{"formula": "LiO4I", "sg": "I41/a", "xc": "GW (G0W0@PBE)", "theoretical Eg (direct) [eV]": 3.583}
{"formula": "Sn2SiGeO8", "sg": "Pm", "xc": "DFT (r2SCAN)", "theoretical Eg (direct) [eV]": 1.834}
{"formula": "Al2PAs", "sg": "R3m", "case": "+1% biaxial strain in the (0001) plane, other dimensions held", "xc": "DFT (PBEsol)", "theoretical Eg (direct) [eV]": 2.037}
{"formula": "α-berlinite AlPO4", "case": "-4.5% [11-20] uniaxial strain, lateral dimensions fixed", "xc": "HSE06@PBE", "theoretical Eg (direct) [eV]": 7.815}